Simulation summary

Calculations on tetragonal Ti₂Nb₂Co (I4/mmm) with r2SCAN yield a mean Ti Bader volume of 11.4 Å^3, a mean Nb Bader volume of 19.1 Å^3 and a mean Co Bader volume of 18.6 Å^3.

Calculations on monoclinic V₆Cr₃Mn (P2₁/m) with r2SCAN yield a mean V Bader volume of 11.7 Å^3, a mean Cr Bader volume of 13.9 Å^3 and a mean Mn Bader volume of 14.8 Å^3.

Calculations on orthorhombic CsKLiCl₃ (Cmcm) with r2SCAN+rVV10 yield a mean Cs Bader volume of 39.7 Å^3, a mean K Bader volume of 20.3 Å^3, a mean Li Bader volume of 3.8 Å^3 and a mean Cl Bader volume of 38.8 Å^3.

Calculations on monoclinic Hf₅ZrN₄ (C2/m) with r2SCAN yield a mean Hf Bader volume of 16.1 Å^3, a mean Zr Bader volume of 11.3 Å^3 and a mean N Bader volume of 12.0 Å^3.

Calculations on rhombohedral MgHfZr₂ (R3m) with r2SCAN yield a mean Mg Bader volume of 12.1 Å^3, a mean Hf Bader volume of 21.7 Å^3 and a mean Zr Bader volume of 29.2 Å^3.

With r2SCAN+rVV10, we obtain for monoclinic C₁₀H₁₆N₆O₆ (P2₁/c) a mean C Bader volume of 9.0 Å^3, a mean H Bader volume of 5.1 Å^3, a mean O Bader volume of 16.0 Å^3 and a mean N Bader volume of 10.0 Å^3.

With r2SCAN, we obtain for monoclinic Ca₂P₆O₁₇ (P2₁) a mean Ca Bader volume of 12.2 Å^3, a mean P Bader volume of 2.9 Å^3 and a mean O Bader volume of 17.6 Å^3.

With r2SCAN, we obtain for tetragonal LiCoGe (P4/nmm) a mean Li Bader volume of 3.7 Å^3, a mean Co Bader volume of 13.8 Å^3 and a mean Ge Bader volume of 26.3 Å^3.

Calculations on KCe2CuSe4 (Cmcm) with r2SCAN+rVV10 yield a mean K Bader volume of 21.5 Å^3, a mean Ce Bader volume of 21.1 Å^3, a mean Cu Bader volume of 15.3 Å^3 and a mean Se Bader volume of 35.6 Å^3.

With r2SCAN, we obtain for tetragonal La₂Pd₃AgZn₄ (P-4m2) a mean La Bader volume of 22.7 Å^3, a mean Pd Bader volume of 22.7 Å^3, a mean Ag Bader volume of 20.7 Å^3 and a mean Zn Bader volume of 15.7 Å^3.

Calculations on Ag3Au3Zn10 (P-62m) with r2SCAN yield a mean Ag Bader volume of 18.2 Å^3, a mean Au Bader volume of 21.8 Å^3 and a mean Zn Bader volume of 13.6 Å^3.

With r2SCAN, we obtain for monoclinic Ba₅Ga₄ (C2/m) a mean Ba Bader volume of 33.6 Å^3 and a mean Ga Bader volume of 37.2 Å^3.